Q: What does RPBE ΔSCF on r²SCAN+rVV10 geometries give for a C atom (in C7H9Ru; bonded to H, 2 C and Ru; one of 4 alike) of the adsorbed product of the step Ru(EtCp)2 → Ru(EtCp)* + EtCp* on Ir(111) with one fcc-bound O atom per four top-layer Ir atoms (2×2 periodicity) (adsorbed at an areal density of 0.98/nm²) (remark: not checked against measurements; the product may have lower forms)?
A: The core-level C 1s binding-energy shift (relative to C bonded to H, 2 C and Ru in gaseous Ru(EtCp)2, the lower in binding energy of 2 such, after adding the adsorbate-free surface's work function) is 0.12 eV.

Q: What does DFT (r2SCAN) give for an O atom (bonded to 3 In and 1 Zn; 3.33 Å from the defect) at interstitial H (charge -1; as H on metal; nearest metals In at 1.8 Å, In at 1.9 Å, In at 2.8 Å, Ga at 3.1 Å and In at 3.5 Å) in amorphous multicomponent oxide with In, Ga and Zn cations in a mole ratio of 5:1:6 (remark: not checked against measurements; a learned potential made the glass; usually not the lowest form at this charge; includes a lasting rearrangement of the glass; without the cell's charged background, about 0.2 eV higher per unit of positive charge; with the core hole its sign may differ)?
A: The O 1s binding energy shift in the initial-state approximation, relative to the O mean in the pristine film is -0.31 eV and the O 1s binding energy shift in the initial-state approximation, relative to the same atom without the defect is 0.01 eV.

Task: estimate the r²SCAN on HSE06 geometries result for the Ta_Hf-Hᵢ associate in HZO (space group No. 7) (polar orthorhombic phase, Hf and Zr in alternate (001) planes, charge -1, spin 1/2, about C1 symmetry, nucleus: H with 1 Ta at 1.82 Å, 1 Zr at 2.02 Å and 1 Hf at 2.44 Å, part of the defect, 1.82 Å from the atom with the most spin).
Answer: ¹H isotropic hyperfine coupling constant -22.1 MHz, axial component b of the ¹H hyperfine tensor (with A∥ = a + 2b) 7.34 MHz and net spin within the atom's Voronoi cell 0.046 electrons

Task: estimate the hybrid DFT (HSE06) result for the Sr_Hf-Ta_Hf associate in baddeleyite-type hafnium oxide (q = -2, S = 1/2, approximately C1 symmetry).
Answer: total net spin on hafnium atoms 0.08 electrons, total net spin on oxygen atoms 0.25 electrons, total net spin on strontium atoms 0.00 electrons and total net spin on tantalum atoms 0.67 electrons